DFT (PBEsol) predicts that Na<sub>6</sub>S<sub>5</sub>O (space group P31m, no. 157) (remark: doubtful: the cell and its end members may not have kept one structure) has a ΔH<sub>mix</sub> relative to NaO (P-62m) and NaS (P-62m) of -11.17 meV per atom.
PBE+D3(BJ) gives Na<sub>3</sub>S<sub>2</sub>O (space group P3, no. 143) (remark: doubtful: it includes the strain energy of another functional's geometry) a ΔH<sub>mix</sub> relative to NaO (P-62m) and NaS (P-62m) of -36.74 meV per atom.